| Formula | System | Theory | Remark | Ground-state spin multiplicity |
|---|---|---|---|---|
| gaseous W(CO)5(SMe2)⁻ | in loosely held pieces, anion of: pentacarbonyl(dimethyl sulfide)tungsten | ωB97M-V//ωB97X-D3(BJ) | - | 2 |
| gaseous Ni(OH)(hfac)⁻ | anion of: (hexafluoroacetylacetonato)(hydroxo)nickel | ωB97M-V//ωB97X-D3(BJ) | - | 2 |
| gaseous WCl2F3 | - | ωB97M-V//ωB97X-D3(BJ) | - | 2 |
| gaseous CrCp(OH)⁺ | cation of: (cyclopentadienyl)(hydroxo)chromium | ωB97M-V//ωB97X-D3(BJ) | - | 4 |
| gaseous CuF(hfac)⁻ | anion of: fluoro(hexafluoroacetylacetonato)copper | ωB97M-V//ωB97X-D3(BJ) | - | 1 |
| gaseous Pt(OH)(dmap)⁺ | cation of: (1-dimethylamino-2-propoxo)(hydroxo)platinum | ωB97M-V//ωB97X-D3(BJ) | - | 2 |
| gaseous RhCp(NCMe)⁺ | rearranged, cation of: (acetonitrile)(cyclopentadienyl)rhodium | ωB97M-V//ωB97X-D3(BJ) | - | 2 |
| gaseous RhCl3(CO)2 | - | ωB97M-V//ωB97X-D3(BJ) | - | 1 |
| gaseous MnCp(CO)(N2)⁻ | anion of: carbonyl(cyclopentadienyl)(dinitrogen)manganese | ωB97M-V//ωB97X-D3(BJ) | spin-contaminated | 2 |
| gaseous V(NHMe)4⁻ | anion of: tetrakis(methylamido)vanadium | ωB97M-V//ωB97X-D3(BJ) | - | 3 |